Simulation summary

According to PBEsol, anti-CdI2-type Ti2O (remark: doubtful) has a ħω_p,ab of 2.959 eV.